We ran one-shot HSE06 on r²SCAN+rVV10 orbitals and geometries on an isolated slab with 5 metal-atom layers built from bulk antipolar Pbca ZrO₂ in the (211) orientation (ε_∥ = -1.5% (biaxial), both faces clean, (hkl) in the 10.1 × 5.3 × 5.1 Å setting) (remark: this method missed its lab check; the k-mesh can miss a band edge) and found that its ionisation potential from the bulk valence band maximum averaged over the two faces is 8.30 eV.
When a native O interstitial adjacent to Al on the Ga site (Oᵢ–Al_{Ga}) in monoclinic IGZO (P2/m) (Ga/Zn row ordering, q = +2, point group C1) is calculated with DFT-r2SCAN, the average O–O bond length over 2 bonds to the defect O is 1.460 Å, the average distance between the defect Al atom and 3 neighboring O atoms is 1.789 Å and the total spin moment m_spin is 0 Bohr magnetons.
We ran DFT-r2SCAN on polar orthorhombic (Pca21) Hf0.5Zr0.5O2 with Zn on 3.12% of the cation sites and compensating vacancies on 1.56% of the O sites ((111) film at 0% biaxial strain, one quasi-random Zr16Hf15ZnO63 cell, single domain, axis 1 the long one and 3 along the polarization as counted from fluorite) (remark: not checked against measurements) and found that its stress-form piezoelectric constant (e33) is -1.25 C/m², its stress-form piezoelectric constant (e31) is -1.84 C/m², its stress-form piezoelectric constant (e32) is -1.65 C/m², its stress-form piezoelectric constant (e15) is -0.27 C/m² and its stress-form piezoelectric constant (e24) is 0.64 C/m².
When one impact of a neutral 25 eV Ar atom on initially bare Cu(111), after adding 9.1 Cl per nm² (incident along the normal, on a line that passes 0.30 Å from Cu 0.5 Å below the top and 1.30 Å from Cu 2.5 Å below the top, slab at 0 K, depths below the host's highest atom, negative above it) is calculated with r²SCAN molecular dynamics (remark: one trajectory, not a mean), the depth coordinate of the projectile at time 40.9 fs is -0.84 Å, the depth coordinate of the projectile at time 58.3 fs is -1.40 Å, the depth coordinate of the projectile at time 76 fs is -2.03 Å, the depth coordinate of the projectile at time 92.5 fs is -2.66 Å, the depth coordinate of the projectile at time 108.9 fs is -3.31 Å and the depth coordinate of the projectile at time 125.1 fs is -3.96 Å.